Ba3Sr2CaO6 in P-62m by LAK (remark: doubtful: it includes the strain energy of another functional's geometry) -> mixing energy relative to BaSrO2 and BaCaO2 in the P-6m2 structure 3.456 meV/atom
AuBi2Sb in R-3m, (10-10) facet, 7.4 Å thick by r2SCAN meta-GGA -> electronic DOS in a window of about ±0.2 eV centered on the Fermi energy 0.261 states/eV per atom
Sn2PtS6 in R-3, 2D slab, 1 layer thick by DFT-LDA -> CBM depth below vacuum 4.76 eV
Ga6P5As in P31m, C substituting for P (site 1 of 2), 1 in 15 by mBEEF (remark: doubtful: it includes the strain energy of another functional's geometry) -> substitution energy 2.95 eV
molybdenum disilicide in Pnma, aluminum atom occupying a silicon lattice site (10-fold site), 1/16 substitution by vdW-DF2 -> substitution energy -0.20 eV
La3Fe2B2N3 in I4/mmm by OFR2 (remark: doubtful: it includes the strain energy of another functional's geometry) -> heat of formation -1.09 eV atom⁻¹
Nb2RhAl3 in P63/mmc, neutral niobium on the rhodium site, 36-atom host supercell, chemical potentials taken from the elemental phases by HSE06 hybrid DFT (remark: doubtful: it includes the strain energy of another functional's geometry) -> defect formation enthalpy ΔHf 2.94 eV
MnHg7S8 in Fmm2, two solute atoms near each other by r2SCAN meta-GGA -> shortest Mn···Mn pair distance d_min 4.115 Å
TiMo7N8 in P-6m2, antimony atom occupying a molybdenum lattice site (site 3 of 4), 14.3% Sb substitution by DFT (PBEsol) -> electronic DOS in a window of about ±0.4 eV centered on the Fermi energy 0.347 states/eV per atom
Cr2GaC MAX phase in P63/mmc, Ge substituting for C, 1 in 8 by optPBE-vdW -> electronic DOS in a window of about ±0.4 eV centered on the Fermi energy 0.966 states/eV per atom, spin polarization P close to the Fermi level 0.21 %, total magnetic moment per cell 1.433 μB, maximum site-projected spin moment 1.454 μB
Hf5VAg4 in Cmmm by HSE06 hybrid DFT -> average volume per atom 19.6 A^3/atom
PbSn2HgTe4 in Pmmm by SevenNet-0 (machine-learned potential) -> average volume per atom 32.6 A^3/atom
V3Mo in Cmcm, (001) facet, 4.3 Å thick by r2SCAN+D3(BJ) -> calculated band gap 0.00 eV
Ag4TeSe5 in I4/m by PET-OMat-S (machine-learned potential) -> heat of formation -0.04 eV atom⁻¹
Ag2Te2S in C2/m, (010) facet, 4.2 Å thick by HSE06 hybrid DFT (remark: doubtful: it includes the strain energy of another functional's geometry) -> surface energy per unit area 0.21 J/m²
TiNbMoCo in Imm2, (010) facet, 6.4 Å thick by AM05 -> electronic DOS in a window of about ±0.2 eV centered on the Fermi energy 1.355 states/eV per atom
MgPd2Au5 in Pbam, neutral gold on the palladium site, 32-atom host supercell, chemical potentials taken from the elemental phases by DFT (PBEsol) -> defect formation enthalpy ΔHf 0.34 eV
Sc3Pd4Ag in R-3m, neutral vacant scandium site (14-fold site), supercell of 32 atoms by HSE03 -> electronic DOS in a window of about ±0.4 eV centered on the Fermi energy 0.475 states/eV per atom
kyanite (Al2SiO5), magnesium atom occupying an aluminum lattice site (site 2 of 4), 1/8 substitution by DFT (PBEsol) -> substitution energy 3.39 eV
MgLa2Ir4Si3 in C222, gold atom occupying an iridium lattice site (site 2 of 3), 1/12 substitution by DFT (PBEsol) -> substitution energy 1.45 eV
Be12Nb in I4/mmm, neutral Nb-on-Be antisite (12-fold site), 52-atom cell by SCAN -> electronic DOS in a window of about ±0.4 eV centered on the Fermi energy 0.192 states/eV per atom
Ag2AlBO4 in I-4, (100) facet, 12.0 Å thick by r2SCAN meta-GGA -> CBM depth below vacuum 4.32 eV
ZnWO4 in P21/c, (001) surface, 10.3 Å film by vdW-DF3-opt1 -> CBM depth below vacuum 5.14 eV
Bi2Te3-type indium(III) telluride, yttrium atom occupying an indium lattice site, 1/14 substitution by r2SCAN+rVV10 -> a 4.267 Å, average bond length at the dopant site (6 nearest neighbors) 3.111 Å